DFT results

TiPd₅Si (space group P4/mmm, tetragonal), (113) face | r2SCAN | surface energy 1.79 J/m²
BaCdBi2 (space group I4/mmm) | r2SCAN | shear modulus 21 GPa | Young's modulus 52 GPa
Hg₂SiO₄ (space group Fddd, orthorhombic), scheme: MBD-FI, parts: layers | HSE06+TS (on r2SCAN+D4's structures) | exfoliation energy in HSE06+TS 44.8 meV/Å²
Mg₂IrAg (space group P4/mmm, tetragonal), (001) face | r2SCAN | adsorption energy of O by r2SCAN -0.892 eV | adsorption energy of OOH by r2SCAN 2.33 eV | adsorption energy of O less that of OOH by r2SCAN -3.22 eV
La2Rh2Cd (space group P4/mbm) | LDA | shear modulus 24 GPa | Young's modulus 66 GPa
Lu₃AlO₆ (space group R3̄, rhombohedral) | r2SCAN | formation energy -3.69 eV per atom
ordered Sr₀.₅Ca₀.₅CO₃ (space group P2₁/m, monoclinic) | r2SCAN | formation energy -2.44 eV per atom
EuAuHg₂ (space group Cmcm, orthorhombic) | r2SCAN (remark: the magnetic order is undecided) | net magnetic moment 0.00 μB per atom
β-bismuth tantalate, interstitial Fe (Feᵢ) | the study of a defect (r2SCAN, against HSE06's band edges) | defect's formation energy in mid-gap, under the growth that favours it 1.57 eV | interstitial's formation energy in mid-gap, from its element 0.98 eV
ordered Cd₀.₈₇₅Zn₀.₁₂₅Te (space group F4̄3m, cubic), interstitial Mn (Mnᵢ) | r2SCAN+rVV10, against HSE06's band edges | defect's deepest level, from the nearer band edge 0.18 eV
Ag₂HgSnTe₂Se₂ (space group C2, monoclinic), neutral Hg vacancy (V_Hg), Hg-rich | r2SCAN+rVV10 | formation energy 1.19 eV
c-Zr3N4 (space group I-43d), S on N's site | a hydrogen-like model (on r2SCAN's band mass) (remark: a hydrogen-like estimate) | defect's donor level, below the conduction-band bottom 0.00 eV | defect's deepest level, from the nearer band edge 0.00 eV
La3BiO2 (space group C2/m) | r2SCAN+rVV10 | volume 28.6 Å³ per atom
Li₂HfI₆ (space group R3̄, rhombohedral), (011̄5) face | r2SCAN+D4 | surface energy 0.13 J/m²
SrCaHf₇O₁₆ (space group R3, rhombohedral) | HSE06 | computed least direct gap 6.17 eV
Magnéli phase V₆O₁₁, (001) face | r2SCAN+rVV10 | surface energy 1.34 J/m²